1. elementary step SiH3CH3* → SiH2CH3* + H* on NiSi(111) (Ni/Si termination, PF3 precoverage 2.6 nm⁻²), supercell area of 1.16 nm²: rev-vdW-DF2 (remark: this method missed its lab check on clean surfaces' barriers; the layer rearranges into a higher form than its reference, and a lower one may exist) reverse barrier referenced to the products adsorbed separately 1.56 eV
2. Si3≡Si• center with its central Si replaced by B near the interface between HfO2 and Si(001), 0.7 Å inside the Si from interface 2, where its bottom (001) surface meets HfO2: HISS (remark: one site in one model; shallow levels aren't counted) preferred charge state for a Fermi level at the Si valence-band edge 0.00 e, stable defect charge at the n-type limit of the Si gap (EF = E_CBM) -1 e